| formula | symmetry | system | functional | remark | formation energy ΔEf with the Fermi level at the center of the bandgap [eV] |
|---|---|---|---|---|---|
| Sr3GaN3 | P63/m | Ga on Sr's site, in the growth that favours it most | r²SCAN with HSE06 band edges | further charges may be stable | 1.64 |
| aluminum arsenide (AlAs) | - | substitutional C impurity at the As site, at the chemical potential limit most favorable to the defect | r²SCAN with HSE06 band edges | - | 1.14 |